DFT results

substitutional Ge on the Si site at the TiSi(010)/Si(110) interface, 0.8×10¹⁴/cm² by DFT (r2SCAN) (remark: the contact is strongly strained; an idealized interface; this method failed its lab check) → segregation energy (from the interior of Si) -0.09 eV, segregation energy (from the interior of TiSi) -0.48 eV
S-doped type-A CoSi2/Si(111) interface (S on Si site), 0.65×10¹⁴/cm² by DFT (r2SCAN) (remark: a nearly equal site gives another shift; the contact is strongly strained; an idealized interface; this method failed its lab check) → segregation energy (from the interior of Si) -0.86 eV, segregation energy (from the interior of CoSi2) -0.15 eV
Sn in place of Ga at the interface of Au(001) on GaAs(001), 0.78×10¹⁴ per cm² by DFT (r2SCAN) (remark: the reference site may not be converged; an idealized interface; this method failed its lab check on Si and Ge) → segregation energy (from the interior of GaAs) -1.03 eV
Sb_Ge or Sb_Si substitutional defect at the PtSi(110)/Si0.5Ge0.5(111) interface, 0.63×10¹⁴/cm² by DFT (r2SCAN) (remark: the reference site may not be converged; an idealized interface; this method failed its lab check) → segregation energy (from the interior of Si0.5Ge0.5) -0.86 eV, segregation energy (from the interior of PtSi) -1.82 eV
C_Sb at the InAs/GaSb(001) interface, 1.33×10¹⁴/cm² by hybrid DFT (HSE06) → segregation energy (from the interior of GaSb) -0.08 eV
substitutional Bi on the Si site at the NiSi(212)/Si(001) interface, 1.69×10¹⁴/cm² by hybrid DFT (HSE06) (remark: the contact is strongly strained; the reference site may not be converged; a lone dopant may differ; an idealized interface; the same calculation in r2SCAN failed its lab check) → segregation energy (from the interior of Si) -1.12 eV, segregation energy (from the interior of NiSi) -1.65 eV, partition energy (inside NiSi less inside Si) 0.53 eV
substitutional In on Ge or Si sites at the Ge/Si(111) interface, 1.95×10¹⁴/cm² by DFT (r2SCAN) → segregation energy (from the interior of Si) -0.42 eV, segregation energy (from the interior of Ge) 0.05 eV, partition energy (inside Ge less inside Si) -0.47 eV
Al0.25Ga0.75N/GaN(0001) heterojunction with an interfacial Cu interstitial, 2.85×10¹⁴/cm² by DFT (r2SCAN) → segregation energy (from the interior of GaN) -0.07 eV, segregation energy (from the interior of Al0.25Ga0.75N) -0.04 eV, partition energy (inside Al0.25Ga0.75N less inside GaN) -0.03 eV
substitutional B on the Si site at the PdSi(001)/Si(111) interface, 0.65×10¹⁴/cm² by DFT (r2SCAN) (remark: an idealized interface; this method failed its lab check) → segregation energy (from the interior of Si) -0.45 eV, segregation energy (from the interior of PdSi) -1.14 eV
interstitial fluorine at a graded SiO2/Si(110) interface, 0.8×10¹⁴/cm² by DFT (r2SCAN) (remark: another sort of site lies lower; a nearly equal site gives another shift; an idealized interface; this method failed its lab check) → segregation energy (from the interior of Si) -1.79 eV, potential step from the dopant (rise of SiO2's bands against Si's) 0.12 eV
Cl as an interstitial at the interface of Y3Si5(0001) on Si(111), 0.65×10¹⁴ per cm² by DFT (r2SCAN) (remark: another sort of site lies lower; an idealized interface; this method failed its lab check) → segregation energy (from the interior of Si) -3.08 eV, segregation energy (from the interior of Y3Si5) 0.07 eV, shift of the electron barrier (doped less clean) 0.01 eV
In in place of Si at the interface of NiSi2(110) on Si(110), 0.8×10¹⁴ per cm² by DFT (r2SCAN) (remark: an idealized interface; this method failed its lab check) → segregation energy (from the interior of Si) -1.06 eV, segregation energy (from the interior of NiSi2) -0.24 eV, shift of the electron barrier (doped less clean) 0.02 eV
substitutional La at the SiO2/Si(001) interface, Si site, rough interface model, 0.84×10¹⁴/cm² by DFT (r2SCAN) (remark: an idealized interface; this method failed its lab check) → segregation energy (from the interior of Si) -3.89 eV, potential step from the dopant (rise of SiO2's bands against Si's) -0.68 eV
Sb substituting for Si at the NiSi(001)/Si(001) interface, 1.12×10¹⁴/cm² by DFT (r2SCAN) (remark: the contact is strongly strained; the reference site may not be converged; a lone dopant may differ; an idealized interface; this method failed its lab check) → segregation energy (from the interior of Si) -1.23 eV, segregation energy (from the interior of NiSi) -1.65 eV, partition energy (inside NiSi less inside Si) 0.43 eV
substitutional In on the Ge site at the TiGe2(010)/Ge(001) interface, 1.24×10¹⁴/cm² by DFT (r2SCAN) (remark: the contact is strongly strained; an idealized interface; this method failed its lab check) → segregation energy (from the interior of Ge) -0.83 eV, segregation energy (from the interior of TiGe2) -0.54 eV, partition energy (inside TiGe2 less inside Ge) -0.28 eV
B substituting for Si at the CoSi2(110)/Si(110) interface, 1.59×10¹⁴/cm² by DFT (r2SCAN) (remark: another sort of site lies lower; the contact is strongly strained; the reference site may not be converged; an idealized interface; this method failed its lab check) → segregation energy (from the interior of Si) -0.59 eV, segregation energy (from the interior of CoSi2) -1.44 eV, partition energy (inside CoSi2 less inside Si) 0.85 eV